Simulation summary

Compound  Case  Method  Remark  Result
the reaction CH2C(C)C(C)CHCHCC* → CH2C(C)C(C)CHCHC* + C* on Ru(0001)  -  rev-vdW-DF2  not checked against measurements  surface reaction energy ΔE, each adsorbate in its own cell -0.63 eV
Mo(NH)I2* → MoNI2* + H* on the Mo/N-terminated β-Mo2N(001) surface  -  r²SCAN+rVV10//rev-vdW-DF2  this method puts whole depositions too far uphill; the program warned about an electronic state  surface reaction energy ΔE, each adsorbate in its own cell 0.01 eV
dissociation of adsorbed CH3C(CH2)N into adsorbed CH3C(CH)N and H on Ni(111)  -  optB88-vdW//rev-vdW-DF2  not checked against measurements  surface reaction energy ΔE, each adsorbate in its own cell 0.07 eV
NH2/NH-terminated amorphous Si3N4 (4.3 NH2/nm², 4.3 NH/nm²)  reaction toluidine → C7H8N* + H* (by N-H scission, opening one of the surface's Si-N bonds; toluidine = p-toluidine), surface cell area 1.16 nm²  rev-vdW-DF2//r²SCAN+rVV10  not checked against measurements; its edge-sharing tetrahedra may be unusually reactive; one patch of a glass that a learned potential made; the slab has a lower form  reaction energy to the adsorbed products, relative to the separated reactants -1.11 eV